Calculated properties

| compound | space group | system | functional | remark | result |
|---|---|---|---|---|---|
| Ba4Zn2In | R-3m, rhombohedral | (0001) surface, film thickness 9.3 Å | GGA-PBEsol | - | computed band gap 0.00 eV |
| TiSiC2 | P-4m2, tetragonal | - | r2SCAN meta-GGA | - | lattice parameter a 3.190 Å; lattice constant c 4.616 Å |
| wurtz-stannite Cu2CdSiSe4 | - | ruthenium atom occupying a cadmium lattice site (Ru_Cd), site fraction 1/4 | PET-OMat-S (machine-learned potential) | - | substitution energy E_sub 2.77 eV |
| PdSn5 | Fmmm, orthorhombic | gold atom occupying a palladium lattice site (Au_Pd), site fraction 1/4 | r2SCAN meta-GGA | - | substitution energy E_sub 0.74 eV |
| NiAgCu3 | Cm, monoclinic | - | HSE06 hybrid DFT | - | net spin moment 0.20 μB per atom |
| LaScPd2 | P4/mmm, tetragonal | neutral lanthanum on the palladium site (La_Pd), 32-atom simulation cell, with respect to the elemental phases | r2SCAN meta-GGA | - | formation energy E_f 2.62 eV |
| SnSi6 | C2/m, monoclinic | neutral silicon monovacancy (V_Si) (site 2 of 6), periodic cell with 42 atoms | TASK | doubtful: the moment doesn't fit the electron count, so bands are partly filled on this k-mesh | net spin magnetisation per cell 0.665 μ_B; largest local spin magnetic moment μ_spin 0.175 μ_B |
| In3Se2S | C2/m, monoclinic | - | SCAN+rVV10 | - | computed largest gap near EF 1.368 eV; computed HOMO-LUMO gap 1.368 eV |
| VCo3Ni3 | P63/m, hexagonal | - | r2SCAN+rVV10 | doubtful | net spin moment 0.79 μB per atom |
| AuCu2 | I4/mmm, tetragonal | (110) surface, film thickness 10.8 Å | MACE-MPA-0 (machine-learned potential) | - | surface energy per unit area 0.94 J m-2 |
| VIr3 | Pm-3m, cubic | tungsten atom occupying a vanadium lattice site (W_V), site fraction 1/8 | GGA-PBEsol | - | substitution energy E_sub 0.68 eV |
| ZrCoPt2 | - | slab model of the (100) surface, approximately 8 Å in thickness, {110}-oriented in the parent tetragonal frame, nickel in place of the outermost cobalt | HSE06 hybrid DFT | - | net spin moment 0.22 μB per atom |
| SrMg2P2 | P-3m1, trigonal | (11-20) surface, film thickness 8.6 Å | HSE12s | - | conduction band minimum below the vacuum level 2.49 eV |
| HfCuSi2 | P4/nmm, tetragonal | (100) surface, film thickness 7.3 Å | DFT-LDA | - | vacuum work function 4.64 eV |
| SrCo6S8 | R-3 | - | r2SCAN meta-GGA | - | lattice parameter a 8.729 Å; lattice constant c 10.78 Å |
| RbMgH2F | P4/mmm, tetragonal | neutral native hydrogen interstitial (H_i), 40-atom simulation cell, with respect to the elemental phases | r2SCAN meta-GGA | - | formation energy E_f 2.89 eV |